Calculated properties

crystal & space group & method & result \\
\hline
zinc blende CoN & - & r2SCAN + spin-orbit coupling & anisotropy constant K -0.24 MJ/m³; E_MAE -0.029 meV per magnetic atom \\
Sc2FeAl4Si2 & I4/mmm, tetragonal & r2SCAN + spin-orbit coupling & anisotropy constant K 0.016 MJ/m³; E_MAE 0.015 meV per magnetic atom \\
Ni2RhCu2 & C2/m & r2SCAN + spin-orbit coupling & anisotropy constant K 0.94 MJ/m³; E_MAE 0.11 meV per magnetic atom; anisotropy field 5.8 T; κ (magnetic hardness) 2.68; theoretical (BH)_max 33 kJ/m³ \\
Y4CoCu3 & P4/mmm, tetragonal & r2SCAN + spin-orbit coupling & anisotropy constant K -0.044 MJ/m³; E_MAE -0.045 meV per magnetic atom \\
InRuO4 & P2/c & r2SCAN + spin-orbit coupling & anisotropy constant K 0.12 MJ/m³; E_MAE 0.052 meV per magnetic atom \\
YCoSi & Pnma & r2SCAN + spin-orbit coupling & anisotropy constant K 0.22 MJ/m³; E_MAE 0.069 meV per magnetic atom \\
MgV3O4F4 & Pm, monoclinic & r2SCAN + spin-orbit coupling & anisotropy constant K 0.18 MJ/m³; E_MAE 0.051 meV per magnetic atom; anisotropy field 1.1 T; κ (magnetic hardness) 1.13; theoretical (BH)_max 35 kJ/m³ \\
Co2Zn2Ga & P4/mbm, tetragonal & r2SCAN + spin-orbit coupling & anisotropy constant K -0.069 MJ/m³; E_MAE -0.014 meV per magnetic atom \\
Hf5TaFe4 & P4/mmm, tetragonal & r2SCAN + spin-orbit coupling & anisotropy constant K 0.0088 MJ/m³; E_MAE 0.0023 meV per magnetic atom \\
CrCoRh6 & P4/mmm & r2SCAN + spin-orbit coupling & anisotropy constant K -0.21 MJ/m³; E_MAE -0.071 meV per magnetic atom \\
V2CuAu & P4mm, tetragonal & r2SCAN + spin-orbit coupling & anisotropy constant K 0.87 MJ/m³; E_MAE 0.16 meV per magnetic atom \\
Ti3MnPd12 & P4/mmm, tetragonal & r2SCAN + spin-orbit coupling & anisotropy constant K -0.12 MJ/m³; E_MAE -0.18 meV per magnetic atom \\
CrNi2B4 & Immm & r2SCAN + spin-orbit coupling & anisotropy constant K 0.39 MJ/m³; E_MAE 0.13 meV per magnetic atom \\
CrNi5 & Cmmm, orthorhombic & r2SCAN + spin-orbit coupling & anisotropy constant K 0.20 MJ/m³; E_MAE 0.013 meV per magnetic atom; anisotropy field 0.54 T; κ (magnetic hardness) 0.54; theoretical (BH)_max 168 kJ/m³ \\
CmCl3 & P63/m, hexagonal & r2SCAN + spin-orbit coupling & anisotropy constant K -1.51 MJ/m³; E_MAE -0.95 meV per magnetic atom \\
NbMnPd14 & P4/mmm, tetragonal & r2SCAN + spin-orbit coupling & anisotropy constant K 0.094 MJ/m³; E_MAE 0.14 meV per magnetic atom \\